Calculated properties

When Re at the Zr position (Re_Zr) (4-fold site) in tetragonal Zr₃GeO₈ [I-42m, tetragonal] (16.7% Re-doped) is calculated with r2SCAN, the net spin moment of the cell is 3 μB.